Formula, Space group, Method, Result
trigonal BaInSiH, "P3m1, No. 156", HSE06, calculated least direct gap 1.40 eV; calculated band gap with spin-orbit coupling 0.91 eV
K2SrOsO5, Immm, HSE06, calculated least direct gap 1.37 eV